Computed values

| compound | system | functional | remark | isotropic hf interaction constant a of ⁶⁹Ga [MHz] | axial hyperfine coupling constant b of ⁶⁹Ga (with A∥ = a + 2b) [MHz] |
|---|---|---|---|---|---|
| wurtzite gallium(III) nitride | nearest-neighbor Li(i)–Cd(Ga) pair, charge +1, spin 1/2, about Cs symmetry, nucleus: Ga with 4 N at 1.92 to 2.00 Å and 1 Li at 2.41 Å, 5.25 Å from the atom with the most spin, mean of 2 alike | hybrid DFT (HSE06) | the isotropic part lacks core polarization | -20.7 | 2.09 |